Computed values

* aluminum nitride (AlN), Al-site vanadium, charge +1, spin 1/2, about Cs symmetry, nucleus: N with 1 V at 1.87 Å and 3 Al at 1.92 to 1.96 Å, 1.87 Å from the atom with the most spin: DFT-HSE06 (remark: sensitive to the k-mesh) principal component of A(¹⁴N) with the smallest absolute value -1.92 MHz, principal component of A(¹⁴N) with the second-largest magnitude -4.94 MHz, ¹⁴N hyperfine A-tensor eigenvalue with the largest absolute value -5.68 MHz, core-polarization contribution to the ¹⁴N isotropic hyperfine coupling constant 1.05 MHz
* hexagonal boron nitride, complex of B-site Be and a B-on-N antisite defect, at the measured lattice, charge 0, spin 1/2, about Cs symmetry, nucleus: N with 3 B at 1.44 to 1.45 Å, 3.33 Å from the atom with the most spin, mean of 2 alike: DFT-HSE06 principal component of A(¹⁴N) with the smallest absolute value 1.59 MHz, principal component of A(¹⁴N) with the second-largest magnitude 1.63 MHz, ¹⁴N hyperfine A-tensor eigenvalue with the largest absolute value 4.00 MHz, core-polarization contribution to the ¹⁴N isotropic hyperfine coupling constant -0.65 MHz
* gallium nitride (GaN), complex of N-site P and Ga-site Ca, charge 0, spin 1/2, about C3v symmetry, nucleus: N with 4 Ga at 1.95 to 1.97 Å, 3.13 Å from the atom with the most spin, mean of 3 alike: DFT-HSE06 principal component of A(¹⁴N) with the smallest absolute value 4.26 MHz, principal component of A(¹⁴N) with the second-largest magnitude 4.33 MHz, ¹⁴N hyperfine A-tensor eigenvalue with the largest absolute value 14.1 MHz, core-polarization contribution to the ¹⁴N isotropic hyperfine coupling constant -3.21 MHz
* β-silicon nitride, complex of Si-site Mg and Si-site B, charge 0, spin 1/2, about C1 symmetry, nucleus: N with 1 N at 1.44 Å, 1 Si at 1.85 Å and 1 Mg at 2.06 Å, with the most spin: DFT-HSE06 principal component of A(¹⁴N) with the smallest absolute value -2.45 MHz, principal component of A(¹⁴N) with the second-largest magnitude -3.47 MHz, ¹⁴N hyperfine A-tensor eigenvalue with the largest absolute value 113 MHz, core-polarization contribution to the ¹⁴N isotropic hyperfine coupling constant -38.5 MHz
* gallium arsenide (GaAs), complex of Ga-site Si and As-site N, charge 0, spin 1/2, about Cs symmetry, nucleus: N with 1 Si at 1.83 Å and 3 Ga at 2.14 to 2.16 Å, part of the defect, 1.83 Å from the atom with the most spin: DFT-HSE06 (remark: this charge is never the stable one; probably depends on the cell's size) principal component of A(¹⁴N) with the smallest absolute value 173 MHz, principal component of A(¹⁴N) with the second-largest magnitude 174 MHz, ¹⁴N hyperfine A-tensor eigenvalue with the largest absolute value 175 MHz, core-polarization contribution to the ¹⁴N isotropic hyperfine coupling constant 5.05 MHz
* theta-aluminum oxide, complex of O-site N and Al-site Ga, charge 0, spin 1/2, on the Al site with 4 O at a mean 1.77 Å and the O site with 3 Al at a mean 1.79 Å, about C1 symmetry, nucleus: N with 2 Al at 1.82 to 1.90 Å and 1 Ga at 1.85 Å, part of the defect and with the most spin: DFT-HSE06 principal component of A(¹⁴N) with the smallest absolute value -13.3 MHz, principal component of A(¹⁴N) with the second-largest magnitude -13.9 MHz, ¹⁴N hyperfine A-tensor eigenvalue with the largest absolute value 108 MHz, core-polarization contribution to the ¹⁴N isotropic hyperfine coupling constant -40.1 MHz
* wurtzite ZnO [P63mc], Li on Zn's site next to N on O's site, charge -1, spin 1/2, about C3v symmetry, nucleus: N with 3 Zn at 1.92 to 1.93 Å and 1 Li at 2.32 Å, part of the defect and with the most spin: DFT-HSE06 principal component of A(¹⁴N) with the smallest absolute value -10.7 MHz, principal component of A(¹⁴N) with the second-largest magnitude -10.7 MHz, ¹⁴N hyperfine A-tensor eigenvalue with the largest absolute value 103 MHz, core-polarization contribution to the ¹⁴N isotropic hyperfine coupling constant -38.5 MHz
* Si2N2O [Cmc21], P on Si's site next to P on Si's site, charge +1, spin 1/2, about C1 symmetry, nucleus: N with 1 P at 1.66 Å and 2 Si at 1.74 to 1.75 Å, 1.66 Å from the atom with the most spin: DFT-HSE06 (remark: this charge is never the stable one) principal component of A(¹⁴N) with the smallest absolute value 25.1 MHz, principal component of A(¹⁴N) with the second-largest magnitude 25.4 MHz, ¹⁴N hyperfine A-tensor eigenvalue with the largest absolute value 43.2 MHz, core-polarization contribution to the ¹⁴N isotropic hyperfine coupling constant -5.29 MHz